RPBE ΔSCF on r²SCAN+rVV10 geometries run on bare Mo(110), C atom (bonded to 3 H and C; one of 2 alike) of intact adsorbed Ru(EtCp)2, coverage 0.89 per nm² (remark: not checked against measurements; partly dissociated, with a bond stretched by over 18%) finished: core-level C 1s binding-energy shift (relative to C bonded to 3 H and C in gaseous Ru(EtCp)2, after adding the adsorbate-free surface's work function) = -1.14 eV
transition-state theory with Eckart tunneling on ωB97M-V//ωB97X-D3(BJ) run on the gas-phase reaction Hf(CH3O)3Cp + SiH3NHSiH3 → Hf(N(SiH3)2)(CH3O)3 + CpH, second reactant: a molecular model of an imide bridge; surface modeled: silicon nitride (remark: not checked against measurements) finished: log10(k∞/cm³ molecule⁻¹ s⁻¹) at 100 °C = -30.6, log10(k∞/cm³ molecule⁻¹ s⁻¹) at 200 °C = -27.7, log10(k∞/cm³ molecule⁻¹ s⁻¹) at 300 °C = -25.7, log10(k∞/cm³ molecule⁻¹ s⁻¹) at 400 °C = -24.3
RPBE on rescaled rev-vdW-DF2 geometries run on Cu-substituted Mo3Si(110) (Si-terminated, one Si → Cu, site depth 3.2 Å) (remark: the same calculation in rev-vdW-DF2 missed its lab check on pure metals) finished: reaction energy ΔE for host + Cu(s) → Cu-substituted host + Si(s) = 1.43 eV
r²SCAN with HSE06 band edges run on Pb2ZrTiO6 in R3m, Cu on Pb's site, on the 3a site with 9 O neighbours at a mean 2.77 Å (remark: a charge may not be stable; a lower state may be missing; the carriers may be the host's own; a further charge may be stable; this method missed its lab check) finished: lowest stable charge state = -3 e
ωB97X-D3(BJ) run on product adduct of the vapor-phase abstraction step VOCl3 + SiH3 → VOCl2 + SiH3Cl, doublet finished: molar entropy at 298 K and 1 bar referenced to the isolated reactants = -130.1 J/(mol K), Hirshfeld group charge Q of the atoms originating from the first reactant = -0.24 e, net spin population on the first reactant fragment = 0.99
ωB97M-V/SMD//B3LYP-D4 with 12 explicit outer waters plus a DLPNO-CCSD(T) correction found without them run on the aqueous equilibrium [NbO(OH)3(H2O)2] + C4H6O6 ⇌ [Nb(C4H4O6)(OH)3(H2O)] + 2 H2O, ligand, in any protonation state: L-tartrate (remark: not checked against measurements, and ωB97M-V/SMD's mean absolute error on binding constants is 1.8 log units) finished: base-10 logarithm of the equilibrium constant at 25 °C = 3.1
DFT (r2SCAN) run on wurtzite Al0.67Sc0.33N doped with 8.33% La on the cation sites, stress-free, one quasi-random Al28Sc16La4N48 cell finished: longitudinal wave velocity along the c axis at constant electric displacement = 8.16 km s⁻¹
r²SCAN+rVV10 run on MeOH adsorbed on α-quartz SiO2(0001) with 9.7 geminal silanols per nm², coverage 0.70 per nm², intact finished: O-H(surf)···O hydrogen bond length (shortest, H···O) = 1.55 Å, largest Δr(O–H) upon adsorption = 0.017 Å, largest Δr(C–O) upon adsorption = 0.008 Å, largest Δr(C–H) upon adsorption = -0.004 Å